{"compound": "Zr2ZnN", "space_group": "R-3m", "method": "r2SCAN+SOC", "remark": "doubtful: it includes the strain energy of another functional's geometry", "E_f [eV atom⁻¹]": -1.09}
{"compound": "SnSi4Ge4C", "space_group": "Cm", "method": "BLYP", "remark": "doubtful: it includes the strain energy of another functional's geometry", "E_f [eV atom⁻¹]": 0.28}
{"compound": "monoclinic Zr2NbVO8F2", "space_group": "Cm, no. 8", "method": "MS2", "remark": "doubtful: it includes the strain energy of another functional's geometry", "E_f [eV atom⁻¹]": -3.00}
{"compound": "monoclinic MgLu3Rh3ZnCu", "space_group": "Pm, no. 6", "method": "PET-OMAD-S (machine-learned potential)", "E_f [eV atom⁻¹]": -0.60}